Calculations on Mg at the Σ3 (111)[1-10] symmetric tilt grain boundary in fcc Cu (one solute atom per 0.66 nm²) with GGA-PBEsol (remark: the same calculation in r2SCAN missed its lab check) yield a lowest segregation energy, referenced to a substitutional site in bulk Cu (negative values favour segregation) of 0.00 eV. With GGA-PBEsol, we obtain for Co segregant at the Ti-terminated Cu(111)/TiN(111) coincidence interface (solute coverage 1 atom per 0.66 nm², 4:3 coincidence cell, 30° rotation, TiN strained -2.4% and -2.4%) (remark: not checked against measurements; an idealized interface, with no sites tried inside the TiN) a lowest segregation energy, referenced to a substitutional site in bulk Cu (negative values favour segregation) of -0.44 eV.